First-principles data

clean Al(111) surface after addition of 4.8 Br/nm², recoil ejection of AlBr from the surface, kick along the outward normal to the group AlBr as a whole with ligands that it shared with its neighbours, which has 7 Al-Al and 1 Br-Al bonds to the surface and whose Al lies 3.38 Å below the highest atom, 0.83 nm² cell at 0 K by r²SCAN -> mean Al-Al anchoring bond length, pre-kick 2.82 Å, initial length of the Br–Al bond to the surface 2.49 Å, Al–Br distance inside the group before the recoil kick 2.54 Å, total Bader charge of the group before recoil -0.41 e, net atomic charge from Bader analysis of the Al atom about to be kicked 0.42 e, mean partial charge from Bader analysis on the aluminum attached to it before momentum transfer 0.08 e